Computed values

We ran ωB97X-D3(BJ) on gaseous Ta(allyl)Cl4 (name: (allyl)tetrachlorotantalum) and found that its smallest Cl-Ta-allyl angle is 87 degrees and its largest Cl-Ta-allyl angle is 146 degrees.